N12 predicts that Pd₂Pt₂Ni₄Si₃Ge in Pm (remark: doubtful: it includes the strain energy of another functional's geometry) has an excess enthalpy over a mechanical mixture of P21/m PdPtNi₂Ge₂ and P21/m PdPtNi₂Si₂ of 1.844 meV atom⁻¹.